Crystal; Space group; Case; Method; Remark; Result
the reaction Mo(C6H6)2(g) + 15 O2(g) → Mo(s) + 12 CO2(g) + 6 H2O(g); -; -; optB88-vdW//rev-vdW-DF2; this method missed its lab check, putting depositions too far uphill; "electronic reaction energy -63.22 eV; reaction free energy with each gas at 1 bar (200 °C) -63.97 eV; reaction free energy with each gas at 1 bar (300 °C) -64.23 eV; reaction free energy with each gas at 1 bar (400 °C) -64.49 eV"
O interstitial near the SiO₂/4H-SiC(112̄0) interface; -; depth of 0.0 Å in amorphous SiO₂ from interface 1, 3 Si neighbor(s) in charge state +2, 2 Si neighbor(s) in charge state -2; HISS; "one site in one model; includes a wider rearrangement of the stack; the defect moves or rebonds away from this site; its depth differs with its charge; the same calculation in HSE06 missed its lab check"; "effective correlation energy U (charge +1) -0.72 eV; effective correlation energy U (charge 0) 3.09 eV"
β-Si3N4(0001) with 6.0 OH and 6.0 NH per nm²; -; "etch step (*N)SiF3 + HF(g) + HF(g) → *NH + HF(g) + SiF4(g) (HF breaking the last Si-N back bond, with a second HF as the proton's relay; once the site has reacted with 2 HF), 1.50 nm² cell"; r2SCAN+rVV10; "not checked against measurements; the adsorbed state has already changed a bond; the surface is metastable, as it has a lower form"; co-adsorption energy of both molecules before reaction (negative if bound) -1.23 eV
(2×1)-reconstructed Si(100) surface with one Si–OH and one Si–H per dimer, all Si–OH on the same side of the row; -; "surface Si atom (bonded to O and 2 Si, and to O of the adsorbate; 1.4 Å below the adsorbate-free surface's top heavy atom) beside reacted Co(CO)3(NO) (turned into C3HCoNO4 (with H from the slab, on Si)), θ = 0.85 nm⁻²"; r2SCAN+rVV10; "the surface is metastable, as it has a lower form; other products may be lower"; "bond length Si-O 1.64 Å; shortest bond length Si-Si 2.33 Å; longest bond length Si-Si 2.38 Å; bond length Si-O (to the adsorbate) 1.70 Å"
tantalum boride TaB₂; P6/mmm; Ni diffusion by exchange with a vacancy, on the Ta sublattice, in a pair with one Ta vacancy; DFT-r2SCAN; "this method missed its lab check; the ideal crystal is unstable in this method"; activation energy of diffusion at a fixed vacancy concentration 4.91 eV
AlAs (F-43m) with Si on 3.12% of the Al sites (6.8×10²⁰ cm⁻³); -; periodic array of neutral dopants, at the undoped r2SCAN lattice, no spin-orbit coupling; TASK on r2SCAN geometries; the same calculation in HSE06 missed its lab check; "computed change in the band gap (undoped host with as many electrons in jellium) -0.054 eV; optical effective mass (undoped host with as many electrons in jellium) 0.383 m_e; unscreened plasma energy (undoped host with as many electrons in jellium) 1.57 eV"
bare (1̄11) surface of monoclinic ZrO₂; -; "N atom (bonded to 2 C and Si, and to Zr of the surface; one of 2 alike) of intact adsorbed SiH(NMe2)3, θ = 0.75 nm⁻²"; r2SCAN on r2SCAN+rVV10 geometries; -; "Bader charge of N (ground state) -1.40 e; Bader charge of N (with the core hole, counting its charge) -1.28 e; adsorbate's gain of Bader electrons with the core hole (which overstates the charge transfer) 0.23; range of the initial-state N 1s shifts over the like atoms (highest less lowest) 0.25 eV"
Au/Al(100), single adatom at a close-packed step; -; -; r2SCAN+rVV10; this method missed its lab check on barriers; "hopping barrier on the upper terrace 0.863 eV; hopping barrier along the step's foot 0.571 eV; barrier for descending the step by a hop, from its upper edge 0.862 eV; Ehrlich-Schwoebel barrier by a hop (descent saddle less terrace saddle) 0.028 eV; barrier for descending the step by exchange, from its upper edge 0.601 eV; Ehrlich-Schwoebel barrier by exchange (descent saddle less terrace saddle) -0.233 eV"
the gas-phase dissociative ionization e⁻ + Hf(NHMe)(NMe2)3 → Hf(NHMe)(NMe2)2 + NMe2⁺ (rearranged) + 2 e⁻; -; -; ωB97M-V//ωB97X-D3(BJ); not checked against measurements; thermochemical threshold energy at 0 K 9.87 eV
(2×1)-reconstructed Ge(100) carrying one H on every dimer atom and 0.8 adsorbed HCl/nm²; -; 1.28 nm^2 surface supercell; rev-vdW-DF2//r2SCAN+rVV10; "a rebuilt layer, which a real surface needn't reach; r2SCAN+rVV10 missed its lab check on level shifts"; shift of the vacuum level from the unmodified surface (against the potential deep in the slab) 0.29 eV
6-atom Bi cluster on bare CoSi₂(111), ending in a Si-Co-Si trilayer; -; best structure from the search, no reaction with the substrate; RPBE; "the same calculation in r2SCAN+rVV10 missed its lab check; a larger cell may hold a lower, longer shape"; "binding energy per atom against isolated adatoms (positive if bound) -0.30 eV; energy to detach one atom as an isolated adatom 0.44 eV; binding energy per atom against free atoms (positive if bound) 2.82 eV; energy to split into adsorbed clusters of 4 and 2 atoms 0.12 eV; energy to split into adsorbed clusters of 3 and 3 atoms -0.59 eV"
Nb-Al compound NbAl₃; I4/mmm; Au_Nb defect, element-rich limits at μi = μi(pure element) or where a vacancy formation energy reaches zero, other compounds neglected; RPBE on r2SCAN geometries; not checked against measurements; "solution energy (Nb-rich, Au from bulk Au) 1.83 eV; solution energy (Al-rich, Au from bulk Au) 0.15 eV"
Cu on Ta's site in amorphous Ru37Ta37N26; -; mean over sites; DFT-r2SCAN; "not checked against measurements; a learned potential made the glass; only 1 site gave a value; sites were chosen for an easy hop of the host's atom"; "binding energy to a neighbouring Ta vacancy (positive if they attract) -0.56 eV; activation energy of the vacancy hop relative to Ta's own (barrier difference less binding) -0.39 eV"
Si2H6 adsorbed on Si-terminated IrSi(011) (axes b < a < c) precovered with 5.1 F per nm²; -; 1.57 nm² cell; rev-vdW-DF2; "this method missed its lab check on clean surfaces; an adsorbed state may be short-lived; it may split as it lands"; adsorption energy (negative if bound) -0.80 eV
pre-reaction complex of the gas-phase protolysis NbI₅ + CH₃CH(CH₃)OH → Nb(CH₃CH(CH₃)O)I4 + HI; -; calculated as a singlet; r2SCAN-D4//ωB97X-D3(BJ); not checked against measurements; enthalpy at 298 K relative to the separated reactants -68.5 kJ/mol
O interstitial near where Al₂O₃ meets the (0001) face of GaN; -; 5.9 Å into the GaN from interface 1, the Ga face, (0001), of GaN against Al2O3, bonded to 4 Ga at charge +2, bonded to 3 Ga + 1 N at charge 0; HISS; "one site in one model; shallow levels aren't counted; includes a wider rearrangement of the stack; the defect moves or rebonds away from this site"; "stable charge with the Fermi level at the VBM of GaN 2 e; stable charge with the Fermi level at the CBM of GaN 0.00 e"
baddeleyite-type HfO₂; -; (Si_Hf–Cuᵢ) defect complex, charge 0, spin 1/2, about C1 symmetry, nucleus: O with 1 Cu at 2.08 Å and 3 Hf at 2.11 to 2.17 Å, 2.08 Å from the atom with the most spin; PBEsol on HSE06 geometries; the sign means little, as η is near 1; quadrupole coupling eQVzz/h of ¹⁷O -2.07 MHz
alpha-Al2O3; R-3c; vanadium (V, which isn't a vacancy) on Al's site, charge 0, spin 1, about C3 symmetry, nucleus: Al with 6 O at 1.84 to 1.98 Å, 3.24 Å from the atom with the most spin, mean of 3 alike; PBEsol on HSE06 geometries; the isotropic part lacks core polarization; "isotropic ²⁷Al hyperfine coupling a 7.34 MHz; axial ²⁷Al hyperfine coupling b (A∥ = a + 2b) 0.78 MHz"
Al diffusion along the (21-31) twin boundary in hcp Ru; -; -; DFT-PBEsol; the same calculation in r2SCAN missed its lab check; "energy of the substitutional Al above the most stable state of Al there 0.00 eV; energy of the pair of substitutional Al and a vacancy on Ru sites above the most stable state of Al there 1.24 eV; energy of the Al interstitial or interstitialcy above the most stable state of Al there 1.09 eV"
HF₂⁻ attack on cluster-modeled low-k organosilicate (Si(OH)₃-CH₃) in water with Si-C bond rupture; -; explicit solvation by 2 further H2O, 1 mol dm⁻³ etchant, direct mechanism involving no adduct, as an alternative to the lowest route found; PBE0-D3(BJ)/SMD//B3LYP-D4; this method missed its lab check; Gibbs energy barrier at 25 °C (largest rise from the reactants or any minimum reached first) 164.0 kJ/mol
amorphous oxide with a metal composition of In:Ga:Zn = 2:3:1; -; "In atom (with a share of the trapped electrons; neighbours O at 2.09, 2.27, 2.30, 2.46 and 2.50 Å; nearest metal In at 2.85 Å; 2.3 Å from the defect) at an O vacancy (charge 0; the missing O was bonded to 3 In and 1 Ga; nearest metals In at 1.7 Å, In at 2.3 Å, Ga at 2.5 Å, Ga at 2.8 Å and In at 2.8 Å)"; r2SCAN ΔSCF; "not checked against measurements; a learned potential made the glass"; core-level In 3d binding-energy shift (relative to its element's mean in the defect-free film) -0.53 eV
wurtzite ZnO; P63mc; Mn on Zn's site, charge 0, spin 5/2, about C3v symmetry, nucleus: Mn with 4 O at 2.03 to 2.04 Å, part of the defect and with the most spin; DD-PBE0 on HSE06 geometries; "transition-metal guests' couplings missed their lab check; the orbital term is left out, and may be large"; "isotropic ⁵⁵Mn hyperfine coupling a -137 MHz; axial ⁵⁵Mn hyperfine coupling b (A∥ = a + 2b) -0.04 MHz"
chlorine transfer to the surface (SiH₃Cl* → SiH₃* + Cl*) on tetragonal WSi₂(112) with Si termination and an initial Si adatom density of 14.5 nm⁻²; -; cell cross-section 1.24 nm^2; rev-vdW-DF2; "this method missed its lab check on clean surfaces' barriers; the surface itself rearranges; the search may have missed a lower arrangement of the layer"; reverse activation barrier from the separately adsorbed products 1.85 eV
Ru-Al compound Ru₂Al₃; I4/mmm; free-standing (110) slab, 0.44 nm thick,, conduction along [11̄1̄] at 300 K, 2 atomic planes thick; PBEsol + non-self-consistent spin-orbit coupling on rescaled r2SCAN geometries; "not checked against measurements; functionals differ widely on its moments"; "ballistic conductance per width 3.08 G₀/nm; ballistic conductance per cross-sectional area 0.550 ×10¹⁵ S/m²; ratio to the bulk's ballistic conductance per area 1.73; ratio to the bulk's conductivity (at the same constant relaxation time) 1.25"